crystal  space group  case  experiment  functional  remark  calculated band gap [eV]
TlSe-type TlInS$_2$  -  -  TlInS2 (C2/c): band gap 2.2 eV (indirect)  HSE06  -  1.40
AuPO4  C2/c  -  -  HSE06  -  3.56
NaCuO$_2$  C2/m  -  -  HSE06  -  2.52
GaAl2As3  Cc  -  -  r2SCAN  -  1.79
WAl$_6$Ge  P3  no spin  -  r2SCAN  -  0.00
full-Heusler Co$_2$CrAl  -  -  band gap 0 eV (L2_1, metallic, no gap)  r2SCAN  -  0.00
Th$_2$C$_2$Sb  C2/c  -  -  r2SCAN  -  0.00
Er$_2$CoRu$_3$Ge$_4$  P-4m2  -  -  r2SCAN  4f levels left out  0.00
MgSiAsP  Cc  -  -  HSE06  -  1.86
columbite-type MgV$_2$O$_6$  -  -  -  HSE06  -  3.72
Hg$_2$ZnTe$_3$  Cc  -  -  r2SCAN+rVV10  -  0.21
Ca(SH)$_2$  Pnnm  -  -  HSE06  -  4.47
CuPN2  I-42d  -  -  HSE06  -  3.27
Li$_2$BeI$_4$  I-42m  -  -  HSE06  -  5.31
Si$_2$H$_2$S$_3$  P-42$_1$c  -  -  evGW0  -  5.53
Y$_4$Zr$_3$O$_{12}$  P1  no spin  -  r2SCAN  -  4.78
Ba$_2$ScCl$_7$  P2$_1$  -  -  HSE06  -  5.06
Zr$_2$PbC MAX phase  -  -  -  PBEsol  -  0.00
Cd$_2$ZnSe$_2$S  Cmc2$_1$  -  -  DD-RSH-CAM with spin-orbit coupling  -  2.50
chalcopyrite LiGaTe2  I-42d  -  band gap 2.41 eV (chalcopyrite, single crystal, 298 K)  HSE06  -  2.52
GeSeS  P21/c  -  -  HSE06+D3  -  2.50
CoAl$_3$O$_6$  R3  -  -  HSE06  -  4.83
Li3FeSi2O7  P21  -  -  HSE06  -  3.56
RbTe$_4$  P2$_1$/c  -  -  HSE06  -  0.95
MgNb$_4$O$_{10}$  P1  -  -  HSE06  -  1.26
orthorhombic LaInO$_3$  -  -  -  r2SCAN  -  3.50
HgAl$_2$O(BO$_3$)$_2$  R32  -  -  HSE06  -  4.16
ScIrO$_4$  P2$_1$/c  -  -  r2SCAN  -  0.25
Gd$_3$TaO$_7$  Cmcm  -  -  r2SCAN  -  3.57
OsSbTe  P21/c  -  -  an optimally tuned hybrid with spin-orbit coupling  -  1.05
Y$_2$CuGe$_4$O$_{12}$  P-1  -  -  HSE06  -  4.29
Mg4HgS5  I4/m  -  -  HSE06  -  1.46